Calculated properties

At the r2SCAN level, CsPtTeO6 (space group No. 149) shows a single-crystal elastic constant C11 of 145 GPa, a single-crystal elastic constant C12 of 80.5 GPa, a single-crystal elastic constant C13 of 20.0 GPa, a single-crystal elastic constant C33 of 55.9 GPa, a single-crystal elastic constant C44 of 11.8 GPa and a single-crystal elastic constant C15 of -5.0 GPa.
At the r2SCAN level, the Sc-Co-Sn compound Sc4CoSn (space group No. 15) shows an electronic density of states N(EF) with SO coupling of 0.62 per eV per atom.
According to r2SCAN, PbTcO4Cl (space group Pmn21) has an electron band mass of 4.60 m_0.
According to r2SCAN+rVV10, Na2Ag2HfTe4 (sodium silver hafnium telluride) (space group No. 12) has a reflectance dip wavelength of 400 nm and a dip reflectance of 26 %.